Calculated properties

- ordered Ge0.25Si0.75O2 (space group Cmmm), neutral vacancy on the oxygen sublattice (site 2 of 3), relative to the pure elements, supercell of 24 atoms: DFT (PBEsol) (remark: doubtful: it includes the strain energy of another functional's geometry) E_form 5.06 eV